DFT results

compound, system, theory, remark, result
bare W(110) surface, "ordered monolayer of the phosphonic acid C11H23O3P (R-PO(OH)2 → RPO3H* + ½ H2, R = undec-10-enyl), 1-molecule cell, 4.72 molecules/nm²", r2SCAN+rVV10 on rev-vdW-DF2 geometries, this kind of calculation missed its lab check; such changes were mostly too negative, work function change upon coating -2.85 eV
zircon-type hafnium silicate, "phosphorus atom occupying a silicon lattice site next to a lanthanum atom occupying a hafnium lattice site, lowest-energy configuration for each charge state", r2SCAN, the supercell may bias an open shell's anisotropy; not checked against measurements, "minimum principal component of the elastic dipole tensor, charge state +1, Fermi level at the valence band maximum (positive for expansion) 20.6 eV; elastic dipole tensor, middle principal component, q = +1, EF at VBM, positive if the defect expands the lattice 21.5 eV; largest principal value of the elastic dipole tensor in charge state +1 with the Fermi level at the VBM (positive for lattice expansion) 24.2 eV"
reaction AlH3(N(CH3)3)* → AlH3* + N(CH3)3* on Ir(111) precovered with 2.5 Me-amd per nm², "1.61 nm² cell, Me-amd: N,N'-dimethylacetamidinate", harmonic transition-state theory on r2SCAN+rVV10//rev-vdW-DF2, "the same calculation in rev-vdW-DF2 missed its lab check on clean surfaces' barriers; it may split as it lands; the barrier may be too high, as the path starts above the reactants' lowest state; may be too fast, as any rise to the separated fragments isn't counted", log10 of the forward rate constant in s⁻¹ at 200 °C -3.6; log10 of the forward rate constant in s⁻¹ at 300 °C -0.7; log10 of the forward rate constant in s⁻¹ at 400 °C 1.4
TS of the protolysis Ga(CH₃O)₂(CH₃)(g) + CH₃OH(g) → Ga(CH₃O)₃(g) + CH₄(g), S = 0 pathway, ωB97X-D3(BJ), -, interatomic distance R(Ga-C) of the cleaving bond 2.19 angstrom; Mayer bond index of the breaking Ga···C bond 0.60; interatomic distance R(H-O) of the cleaving bond 1.25 angstrom; Mayer bond index of the breaking H···O bond 0.41; interatomic distance R(Ga-O) of the incipient bond 1.94 angstrom; Mayer bond order between the bond-forming Ga and O atoms 0.61